First-principles data

Compound; Space group; System; Functional; Remark; Result
hexagonal La2O3; P-3m1; Sn on La's site, charge +1, on the O site with 4 La at 2.37 to 2.45 Å, atom: O with 4 La at 2.30 to 2.56 Å and 3 O at 2.84 to 2.87 Å, part of the defect; PBEsol ΔSCF on r²SCAN geometries; such values missed their lab check; core-level O 1s binding-energy shift (relative to the mean over O's sites in the perfect crystal) 0.00 eV
clean InP(110) slab; -; "O atom (bonded to C, and to In of the surface; accepting an H bond from O) of intact adsorbed acetylacetone (enol), θ = 0.68 nm⁻²"; HSE06 ΔSCF on r²SCAN+rVV10 geometries; "not checked against measurements; less sure, as electrons probably drifted into a level that the hole pulls down"; core-level O 1s binding-energy shift (relative to O bonded to C in gaseous Hacac) 0.02 eV
pristine W(110); -; O atom (bonded to C, and to 2 W of the surface) of intact adsorbed MeCHO, θ = 0.88 nm⁻²; RPBE ΔSCF on r²SCAN+rVV10 geometries; not checked against measurements; core-level O 1s binding-energy shift (relative to O bonded to C in gaseous MeCHO, after adding the adsorbate-free surface's work function) -2.24 eV
amorphous In-Ga-O with In:Ga = 1:5; -; "O atom (of a hydroxyl; neighbours Ga at 1.90 Å (which has 4 O), Ga at 1.93 Å (5 O); H at 0.997 Å; 1.0 Å from the defect) at an O vacancy holding two H (charge +2; as one H on metal and a hydroxyl; the missing O was bonded to 1 In and 3 Ga; nearest metals Ga at 1.9 Å, Ga at 2.2 Å, Ga at 2.3 Å, In at 2.5 Å and Ga at 3.6 Å)"; r²SCAN ΔSCF; "a learned potential made the glass; without the cell's charged background, about 0.2 eV higher per unit of positive charge"; core-level O 1s binding-energy shift (relative to its element's mean in the defect-free film) 1.92 eV